{"compound": "V2Co", "space_group": "I4/mcm", "method": "DFT (PBEsol)", "near-Fermi-level density of states (DOS, window half-width ≈ 0.4 eV) [states/eV per atom]": 1.183}
{"compound": "AgPd₄", "space_group": "R3̄m", "method": "HSE03", "near-Fermi-level density of states (DOS, window half-width ≈ 0.4 eV) [states/eV per atom]": 1.095}
{"compound": "BiSnBa₂O₆", "space_group": "Fm3̄m", "system": "neutral Sn vacancy, supercell size: 40 atoms", "method": "DFT (PBEsol)", "near-Fermi-level density of states (DOS, window half-width ≈ 0.4 eV) [states/eV per atom]": 0.137}
{"compound": "VZr₄C₂N₃", "space_group": "Imm2", "method": "r2SCAN meta-GGA", "near-Fermi-level density of states (DOS, window half-width ≈ 0.4 eV) [states/eV per atom]": 0.393}
{"compound": "SnLa₄AsS₂", "space_group": "P2/m", "system": "substitutional Si impurity at the As site, substitution level 1/4", "method": "DFT-LDA", "near-Fermi-level density of states (DOS, window half-width ≈ 0.4 eV) [states/eV per atom]": 0.334}
{"compound": "ZrTiCN", "space_group": "R3m", "system": "substitutional O impurity at the N site, substitution level 1/7", "method": "DFT (PBEsol)", "near-Fermi-level density of states (DOS, window half-width ≈ 0.4 eV) [states/eV per atom]": 0.299}
{"compound": "Mo₂NbTa₂S₁₀", "space_group": "Cm", "method": "rVV10", "near-Fermi-level density of states (DOS, window half-width ≈ 0.4 eV) [states/eV per atom]": 0.449}
{"compound": "ordered ScSe₀.₈S₀.₂", "space_group": "I4/m", "method": "DFT (PBEsol)", "remark": "doubtful: the average over energy may be far from the value at the Fermi level itself, and can even change the other way", "near-Fermi-level density of states (DOS, window half-width ≈ 0.4 eV) [states/eV per atom]": 0.507}
{"compound": "PtYCa₂Sr", "space_group": "P4/mmm", "system": "neutral Ca vacancy (site 2 of 2), supercell size: 30 atoms", "method": "r2SCAN meta-GGA", "near-Fermi-level density of states (DOS, window half-width ≈ 0.4 eV) [states/eV per atom]": 0.830}
{"compound": "In₃Rh₂Sc₃", "space_group": "P6̄2m", "system": "substitutional Ag impurity at the Rh site, substitution level 1/6", "method": "rev-vdW-DF2", "near-Fermi-level density of states (DOS, window half-width ≈ 0.4 eV) [states/eV per atom]": 0.613}
{"compound": "Al₈C₃N₄", "space_group": "R3̄m", "method": "r2SCAN meta-GGA", "near-Fermi-level density of states (DOS, window half-width ≈ 0.4 eV) [states/eV per atom]": 0.086}
{"compound": "Al₃Ir₂", "space_group": "P3̄m1", "system": "neutral Ir vacancy, supercell size: 45 atoms", "method": "DFT (PBEsol)", "near-Fermi-level density of states (DOS, window half-width ≈ 0.4 eV) [states/eV per atom]": 0.465}